With RPBE on r2SCAN geometries, we obtain for Mn migration by the interstitial mechanism in NbSi2 (P6222) (remark: not checked against measurements) a migration energy along [001] of 1.86 eV, a migration energy for three-dimensional diffusion of 2.15 eV and a dissolution energy of Mn at the rate-limiting saddle point (reference: bulk manganese) of 3.70 eV.

Calculations on V migration by the vacancy mechanism in MoC (P-6m2) (on Mo's site, paired with a vacancy of Mo) with PBEsol on r2SCAN geometries (remark: not checked against measurements; activation energies built on it missed their lab check) yield a barrier to migration parallel to the (001) plane of 3.03 eV, an upper bound on the migration barrier for three-dimensional diffusion of 3.45 eV and a highest saddle-point energy for solute jumps, relative to the most stable solute–vacancy pair of 2.45 eV.

Calculations on Ge migration by the vacancy mechanism in RhAl (Pm-3m) (on Rh's site, paired with a vacancy of Rh) with r2SCAN (remark: not checked against measurements; an upper bound; activation energies built on it missed their lab check) yield a migration energy for three-dimensional diffusion of 3.43 eV and a highest saddle-point energy for solute jumps, relative to the most stable solute–vacancy pair of 1.02 eV.

With optB86b-vdW on r2SCAN geometries, we obtain for Ta migration by the vacancy mechanism in MoN (Pnma) (on Mo's site, paired with a vacancy of Mo, axes b < c < a) (remark: not checked against measurements; the perfect host can distort, which makes this less sure; a lower path may be missing; activation energies built on it missed their lab check) a migration energy along [100] of 3.15 eV, an upper bound on the migration barrier for three-dimensional diffusion of 3.22 eV and a highest saddle-point energy for solute jumps, relative to the most stable solute–vacancy pair of 2.68 eV.

With RPBE, we obtain for the W adatom on the Si-terminated (001) surface of C11b WSi₂ (ideal cut, lowest-energy termination) (remark: the same calculation in r2SCAN missed its lab check on pure metals' adatoms; its lowest form is W on Si's site plus Si adatom; a lower path may exist; this ideal face wouldn't be stable in equilibrium) a migration energy of 1.42 eV, a migration barrier counted from the lowest metastable state on its path of 1.06 eV and a saddle-point energy relative to the unreconstructed defect of 0.37 eV.

Calculations on Pd migration by the vacancy mechanism in CoSi2 (Fm-3m) (starting from Pd on Si's site and a vacancy of Si, whose lowest pair has Pd moved to Co's site) with RPBE on r2SCAN geometries (remark: not checked against measurements; a structure wasn't relaxed in its final electronic state; an upper bound; activation energies built on it missed their lab check) yield a barrier to migration parallel to the (010) plane of 1.61 eV, an upper bound on the migration barrier for three-dimensional diffusion of 1.61 eV and a highest saddle-point energy for solute jumps, relative to the most stable solute–vacancy pair of 1.65 eV.

With PBEsol on r2SCAN geometries, we obtain for diffusion of interstitial Cd in vanadium nitride (P-6m2) (remark: not checked against measurements) a barrier to migration parallel to the (001) plane of 1.76 eV, an upper bound on the migration barrier for three-dimensional diffusion of 1.81 eV and a dissolution energy of Cd at the rate-limiting saddle point (reference: bulk cadmium) of 17.63 eV.

With RPBE on r2SCAN geometries, we obtain for Be migration by the interstitial mechanism in Ti2CN (I41/amd) (an ordered alloy) (remark: not checked against measurements) a migration energy along [100] of 1.69 eV, a migration energy for three-dimensional diffusion of 1.82 eV and a dissolution energy of Be at the rate-limiting saddle point (reference: bulk beryllium) of 4.85 eV.

Calculations on diffusion of the N vacancy along the Σ5 (001) twist grain boundary in rock-salt TiN with r2SCAN (remark: not checked against measurements) yield a migration barrier along [310] of 2.03 eV, a migration barrier along [-130] of 2.03 eV, a lowest-direction migration energy relative to bulk of -1.75 eV and a migration barrier in the easiest direction minus the bulk's, plus the segregation energy of -2.85 eV.

Calculations on diffusion of interstitial Ta in titanium silicon carbide (P6₃/mmc) with optB86b-vdW on r2SCAN geometries (remark: not checked against measurements) yield a barrier to migration parallel to the (001) plane of 0.65 eV, a dissolution energy of Ta at the rate-limiting saddle point (reference: bulk tantalum) of 3.23 eV, a true interstitial energy above the ground-state configuration on a host lattice site of 0.40 eV and an interstitial migration energy E_m along a path that never takes a substitutional site of 0.92 eV.

Calculations on diffusion of the interstitial N along the coincidence interface of Si-terminated NiSi2(111) with Si-terminated 3C-SiC(111) (matched at 9:13 surface cells, rotated by 13.9°, SiC strained by 2.9% and 2.9%) with r2SCAN (remark: this method missed its lab check; an idealized interface) yield a migration barrier along [-101] of 1.85 eV, a migration barrier along [1-21] of 1.85 eV, a lowest-direction migration energy relative to bulk of 1.44 eV and a migration barrier in the easiest direction minus the bulk's, plus the segregation energy of -0.53 eV.

With PBEsol on r2SCAN geometries, we obtain for vacancy-assisted Ga migration in dimolybdenum carbide (Pbcn) (on Mo's site, paired with a vacancy of Mo, axes a < c < b) (remark: not checked against measurements; activation energies built on it missed their lab check) a barrier to migration parallel to the (010) plane of 2.96 eV, an upper bound on the migration barrier for three-dimensional diffusion of 3.04 eV and a highest saddle-point energy for solute jumps, relative to the most stable solute–vacancy pair of 0.70 eV.

Calculations on Ge migration by the vacancy mechanism in RuSi (Pm-3m) (on Si's site, paired with a vacancy of Si) with optB86b-vdW on r2SCAN geometries (remark: not checked against measurements; activation energies built on it missed their lab check) yield a migration energy for three-dimensional diffusion of 1.76 eV and a highest saddle-point energy for solute jumps, relative to the most stable solute–vacancy pair of 1.73 eV.

Calculations on diffusion of the pair of substitutional As and a vacancy on Si sites along the coherent interface of C54 TiSi2(001) with O-terminated α-quartz SiO2(0001) (matched at 1:1 surface cells, rotated by 0.1°, SiO2 strained by -2.9% and -3.4%, with a the shortest axis and c the longest) with RPBE (remark: the same calculation in r2SCAN missed its lab check; an idealized interface) yield a migration barrier along [110] of 1.61 eV, an E_a for in-plane migration perpendicular to [110] of 1.61 eV, a lowest-direction migration energy relative to bulk of 0.91 eV and a migration barrier in the easiest direction minus the bulk's, plus the segregation energy of -1.49 eV.

With PBEsol on r2SCAN geometries, we obtain for diffusion of interstitial Ir in palladium silicide (P-62m) (remark: not checked against measurements; the whole cell distorts, so it may depend on the cell's size) a barrier to migration parallel to the (001) plane of 2.39 eV, a migration energy for three-dimensional diffusion of 3.12 eV, a dissolution energy of Ir at the rate-limiting saddle point (reference: bulk iridium) of 3.29 eV and an interstitial migration energy E_m along a path that never takes a substitutional site of 2.88 eV.

Calculations on diffusion of the pair of substitutional S and a vacancy on Si sites along the (113) twin boundary in C54 TiSi2 (with a the shortest axis and c the longest) with RPBE (remark: not checked against measurements) yield a migration barrier along [1-10] of 1.27 eV, an E_a for in-plane migration perpendicular to [1-10] of 1.48 eV, a lowest-direction migration energy relative to bulk of 0.39 eV and a migration barrier in the easiest direction minus the bulk's, plus the segregation energy of -1.28 eV.

Calculations on diffusion of interstitial Pd in tantalum hemicarbide (P-3m1) with RPBE on r2SCAN geometries (remark: not checked against measurements) yield a barrier to migration parallel to the (001) plane of 3.34 eV, an upper bound on the migration barrier for three-dimensional diffusion of 3.66 eV and a dissolution energy of Pd at the rate-limiting saddle point (reference: bulk palladium) of 8.87 eV.

Calculations on diffusion of interstitial Au in A-type lanthanum oxide (path: the lowest for long-range travel within one plane, charge +1) with r2SCAN (remark: not checked against measurements) yield a migration energy of 0.42 eV.

With optB86b-vdW on r2SCAN geometries, we obtain for Cu migration by the vacancy mechanism in IrAl (Pm-3m) (on Al's site, paired with a vacancy of Al) (remark: not checked against measurements; an upper bound; activation energies built on it missed their lab check) a migration energy for three-dimensional diffusion of 2.23 eV and a highest saddle-point energy for solute jumps, relative to the most stable solute–vacancy pair of 2.17 eV.

Calculations on diffusion of the interstitial N along the coincidence interface of NiAl(110) with Ta-terminated WC-type TaN(0001) (matched at 13:20 surface cells, rotated by 16.1°, TaN strained by 1.5% and -0.6%) with PBEsol (remark: the same calculation in r2SCAN missed its lab check; an idealized interface) yield a migration barrier along [001] of 1.91 eV, a migration barrier along [1-10] of 1.91 eV, a lowest-direction migration energy relative to bulk of 1.40 eV and a migration barrier in the easiest direction minus the bulk's, plus the segregation energy of -1.39 eV.

Calculations on vacancy-assisted Fe migration in zirconium diboride (P6/mmm) (on Zr's site, paired with a vacancy of Zr) with RPBE on r2SCAN geometries (remark: not checked against measurements; activation energies built on it missed their lab check) yield a barrier to migration parallel to the (001) plane of 4.54 eV, an upper bound on the migration barrier for three-dimensional diffusion of 6.62 eV and a highest saddle-point energy for solute jumps, relative to the most stable solute–vacancy pair of 1.98 eV.

With optB86b-vdW on r2SCAN geometries, we obtain for Li migration by the vacancy mechanism in Nb2N (P-31m) (on Nb's site, paired with a vacancy of Nb) (remark: not checked against measurements; activation energies built on it missed their lab check) a barrier to migration parallel to the (001) plane of 3.03 eV, an upper bound on the migration barrier for three-dimensional diffusion of 3.47 eV and a highest saddle-point energy for solute jumps, relative to the most stable solute–vacancy pair of 1.42 eV.

With PBEsol on r2SCAN geometries, we obtain for Cd migration by the interstitial mechanism in NiSi2 (Fm-3m) (remark: not checked against measurements) a migration energy for three-dimensional diffusion of 1.75 eV and a dissolution energy of Cd at the rate-limiting saddle point (reference: bulk cadmium) of 6.24 eV.

With r2SCAN, we obtain for vacancy-assisted La migration in copper dialuminide (I4/mcm) (on Al's site, paired with a vacancy of Al) (remark: not checked against measurements; an upper bound; activation energies built on it missed their lab check) a barrier to migration parallel to the (110) plane of 2.31 eV, an upper bound on the migration barrier for three-dimensional diffusion of 2.39 eV and a highest saddle-point energy for solute jumps, relative to the most stable solute–vacancy pair of 1.80 eV.